Simulation summary

crystal  symmetry  system  method  strain energy [meV per atom]  mean biaxial stress (tension positive) [GPa]
ilmenite sodium antimonate  R-3, rhombohedral  +1% biaxial strain in the (0001) plane, other dimensions held  PBEsol  2.137  2.904